Crystal & Space group & Functional & Density of states within about 0.2 eV of the Fermi energy [states/eV per atom] \\
\hline
NiAl3 & P63/mmc & HSE & 0.323 \\